Crystal  Case  Method  Remark  Indium-115 quadrupolar coupling C_Q [MHz]  Quadrupolar asymmetry parameter η$_Q$
low-density non-crystalline InGaZnO$_4$ (mass density 5.53 g/cm³)  In atom (bonded to 6 O; 3.34 Å from the defect) at an O vacancy (charge +2; the missing O was bonded to 2 In and 1 Ga; nearest metals In at 2.5 Å, Ga at 3.0 Å, In at 3.0 Å, Zn at 3.1 Å and In at 3.3 Å)  r²SCAN  such values missed their lab check, which had only other elements; a learned potential made the glass  -126  0.49